Computed values

Formula & Case & Functional & Remark & Vertical trap level above EV of In0.5Ga0.5As, charge state 0 → +1 [eV] & Relaxation energy after the vertical transition from charge 0 to +1 [eV] & Mass-weighted displacement ΔQ between charge states +1 and 0 [amu^½ Å] \\
\hline
interstitial H near the interface of Al2O3 on As-terminated In0.5Ga0.5As(001) & 1.6 Å into the In0.5Ga0.5As from interface 2, the lower As-terminated (001) face of In0.5Ga0.5As against Al2O3, bonded to 1 As at charge +1, bonded to 1 As at charge -1 & HSE06 & one site in one model; one charge is only metastable; this method missed its lab check; includes rebonding & -0.06 & 0.69 & 10.0 \\